Computed values

Formula  System  Theory  Remark  Ionization potential (IP) [eV]
Sb₂SeTe₂  atomically thin sheet, double layer, interlayer rotation 180°, Se at the Te top site  PBE+D3  doubtful  4.2
WS₂  atomically thin sheet, double layer, interlayer rotation 180°, S at the W top site  PBE+D3(BJ)  -  5.3
InSe  atomically thin sheet  r²SCAN+D3(BJ)  -  6.3
PbI₂  atomically thin sheet, bilayer, parallel stacking, I over I  PBE+D3(BJ)  -  6.2